DFT results

We ran PBE+D3(BJ) on aluminum nitride (AlN) (biaxially strained by +2% in the (0001) plane, cell otherwise fixed) and found that its electron effective mass is 0.29 electron masses.
When δ-tungsten mononitride is calculated with AM05, the density of states within about 0.2 eV of the Fermi level is 0.487 states/eV per atom and the mean Fermi velocity is 7.385 10⁵ m/s.
We ran MS2 on SrPd2P2 [I4/mmm] and found that its density of states within about 0.2 eV of the Fermi level is 0.366 states/eV per atom.
When GaB2N2P [P3m1] is calculated with MACE-MPA-0 (machine-learned potential), the shear modulus (Hill average) is 78.61 GPa, the Young's modulus (Hill average) is 206.3 GPa, the elastic constant C11 is 272.8 GPa, the elastic constant C12 is 170.9 GPa, the elastic constant C13 is 99.75 GPa and the elastic constant C33 is 360.6 GPa.